First-principles data

| Formula | Symmetry | Functional | Volume [Å³/atom] |
|---|---|---|---|
| Zr$_3$Ru$_3$SiP$_2$ | P-62m | DFT (r2SCAN) | 15.4 |